Simulation summary

We ran r²SCAN on NiPtSi2 (Pmc21) and found that its density of states N(E) averaged over approximately EF ± 0.2 eV is 0.220 states/eV per atom, its G_Hill is 94.73 GPa, its E_Hill is 242.9 GPa, its νH is 0.282, its vL (polycrystal) is 5.715 km/s and its polycrystalline transverse sound velocity is 3.148 km/s.
We ran r²SCAN on permingeatite (Cu₃SbSe₄) (+1% strain applied along the [001] axis) and found that its density of states N(E) averaged over approximately EF ± 0.2 eV is 0.258 states/eV per atom, its strain-induced change in total energy is 0.281 meV per atom and its stress along the uniaxial loading direction (positive for tension) is 0.420 GPa.
We ran HSE06 on monoclinic AlAu (P2₁/m, no. 11) (+0.5% strain applied along the [001] axis) and found that its density of states N(E) averaged over approximately EF ± 0.2 eV is 0.199 states/eV per atom.
When monoclinic PtSnS₂Te₂ (P2/m, no. 10) (+2.4% (001) biaxial strain) is calculated with LDA, the density of states N(E) averaged over approximately EF ± 0.2 eV is 0.256 states/eV per atom, the strain-induced change in total energy is 6.488 meV per atom and the average in-plane stress (σxx + σyy)/2 (tensile > 0) is 1.941 GPa.
When cubic Pt₆Zr₂B (Fm-3m, no. 225) is calculated with SCAN, the density of states N(E) averaged over approximately EF ± 0.2 eV is 0.995 states/eV per atom.
We ran r²SCAN on rhombohedral NiRuTiSi₃ (R3m, no. 160) and found that its density of states N(E) averaged over approximately EF ± 0.2 eV is 0.416 states/eV per atom.
When trigonal Pt₂ReSSe₅ (P3m1, no. 156) is calculated with r2SCAN+rVV10, the density of states N(E) averaged over approximately EF ± 0.2 eV is 0.282 states/eV per atom, the spin polarization near EF is -3.55 % and the max. atomic spin moment ms is 1.957 μB.
When Mo2VSi2 (P4/mbm) (on the lattice of Ti2VSi2) is calculated with LDA, the density of states N(E) averaged over approximately EF ± 0.2 eV is 0.927 states/eV per atom.
We ran HSE12 on BiTe (Fm-3m) (remark: doubtful) and found that its density of states N(E) averaged over approximately EF ± 0.2 eV is 0.767 states/eV per atom.
We ran MS-PBEl on TaNbV2C3 (R3m) and found that its density of states N(E) averaged over approximately EF ± 0.2 eV is 0.524 states/eV per atom.
When AuSbS (C2/m) is calculated with rMGGAC, the density of states N(E) averaged over approximately EF ± 0.2 eV is 0.210 states/eV per atom.
We ran PBEsol on rhombohedral AlIn₂TiO₆ (R3, no. 146) (-2% (0001) biaxial strain) and found that its density of states N(E) averaged over approximately EF ± 0.2 eV is 0.435 states/eV per atom, its spin polarization near EF is 85.74 %, its max. atomic spin moment ms is 0.592 μB, its strain-induced change in total energy is 10.18 meV per atom and its average in-plane stress (σxx + σyy)/2 (tensile > 0) is -7.162 GPa.
When orthorhombic IrB₂ (Pmmn, no. 59) (20 GPa) is calculated with TASK, the density of states N(E) averaged over approximately EF ± 0.2 eV is 0.244 states/eV per atom.
When tetragonal Ta₂PbBaO₆ (P4/mmm, no. 123) (-1% (001) biaxial strain) is calculated with WC, the density of states N(E) averaged over approximately EF ± 0.2 eV is 0.333 states/eV per atom.
We ran PBEsol+SOC on tetragonal Ni₃BaSi (P4/nmm, no. 129) (at the lattice parameters of BaAu₃Si) and found that its density of states N(E) averaged over approximately EF ± 0.2 eV is 1.398 states/eV per atom, its max. atomic spin moment ms is 0.261 μB and its largest orbital moment magnitude on any atom is 0.049 μB.
We ran WC on rhombohedral CuCo₂La₄ (R-3m, no. 166) and found that its density of states N(E) averaged over approximately EF ± 0.2 eV is 0.850 states/eV per atom.
When orthorhombic SnCu₂Te₃ (Imm2, no. 44) (2 GPa) is calculated with PBEsol, the density of states N(E) averaged over approximately EF ± 0.2 eV is 0.133 states/eV per atom.
We ran rev-vdW-DF2 on rhombohedral Sb₂B₃N₃P₂ (R3m, no. 160) and found that its density of states N(E) averaged over approximately EF ± 0.2 eV is 0.219 states/eV per atom.
When Ti2GeN (R-3m) is calculated with PBEsol, the density of states N(E) averaged over approximately EF ± 0.2 eV is 0.619 states/eV per atom, the Fermi velocity averaged over the Fermi surface is 4.096 10⁵ m/s, the G_Hill is 53.79 GPa, the E_Hill is 146.2 GPa, the C11 is 250.8 GPa and the C12 is 139.1 GPa.
We ran optPBE-vdW on CaInVF6 (P312) (remark: doubtful: the run may have ended in a false, metastable or unconverged electronic or spin state) and found that its density of states N(E) averaged over approximately EF ± 0.2 eV is 0.916 states/eV per atom and its spin polarization near EF is 100 %.
When orthorhombic CuSrO₂ (sheared by +2.25% between the [001] and [100] axes) is calculated with PBEsol, the density of states N(E) averaged over approximately EF ± 0.2 eV is 0.170 states/eV per atom, the strain-induced change in total energy is 0.775 meV per atom and the σ_shear is 0.781 GPa.
When Sn2NbTe4 (C2/m) is calculated with r²SCAN, the density of states N(E) averaged over approximately EF ± 0.2 eV is 0.525 states/eV per atom.
We ran WC on orthorhombic IrB (Cmcm, no. 63) (+3% biaxial (010) strain at constant perpendicular cell length) and found that its density of states N(E) averaged over approximately EF ± 0.2 eV is 0.127 states/eV per atom.
When Zn6Sn (R-3m) is calculated with r²SCAN, the density of states N(E) averaged over approximately EF ± 0.2 eV is 0.278 states/eV per atom.